First-principles data

Q: What does r²SCAN give for Sr2YPt4Ga3 [P-4m2]?
A: The mean Bader basin volume V_Bader of Sr is 18.4 Å^3, the mean Bader basin volume V_Bader of Y is 15.6 Å^3, the mean Bader basin volume V_Bader of Pt is 27.6 Å^3 and the mean Bader basin volume V_Bader of Ga is 16.5 Å^3.

Q: What does r²SCAN give for NiSbTe [P21/c]?
A: The mean Bader basin volume V_Bader of Ni is 13.5 Å^3, the mean Bader basin volume V_Bader of Sb is 24.8 Å^3 and the mean Bader basin volume V_Bader of Te is 27.8 Å^3.

Q: What does r²SCAN give for SrFeGa4 [Pmma]?
A: The mean Bader basin volume V_Bader of Sr is 19.3 Å^3, the mean Bader basin volume V_Bader of Fe is 14.8 Å^3 and the mean Bader basin volume V_Bader of Ga is 20.2 Å^3.

Task: estimate the r²SCAN result for ZrGa6Al [Cmmm].
Answer: mean Bader basin volume V_Bader of Zr 15.4 Å^3, mean Bader basin volume V_Bader of Ga 18.6 Å^3 and mean Bader basin volume V_Bader of Al 13.7 Å^3

Q: What does r²SCAN give for SrNi2BiSb [P21/m]?
A: The mean Bader basin volume V_Bader of Sr is 18.9 Å^3, the mean Bader basin volume V_Bader of Ni is 16.9 Å^3, the mean Bader basin volume V_Bader of Bi is 27.6 Å^3 and the mean Bader basin volume V_Bader of Sb is 28.0 Å^3.

Task: estimate the r²SCAN result for Sc4PtZn3 [Pmmm].
Answer: mean Bader basin volume V_Bader of Sc 11.6 Å^3, mean Bader basin volume V_Bader of Pt 29.0 Å^3 and mean Bader basin volume V_Bader of Zn 23.3 Å^3

Task: estimate the r²SCAN result for Y3RhSi3 [Pnma].
Answer: mean Bader basin volume V_Bader of Y 15.9 Å^3, mean Bader basin volume V_Bader of Rh 23.6 Å^3 and mean Bader basin volume V_Bader of Si 22.8 Å^3

Q: What does r²SCAN give for HfPt2Cu [P4/mmm]?
A: The mean Bader basin volume V_Bader of Hf is 11.7 Å^3, the mean Bader basin volume V_Bader of Pt is 19.9 Å^3 and the mean Bader basin volume V_Bader of Cu is 11.5 Å^3.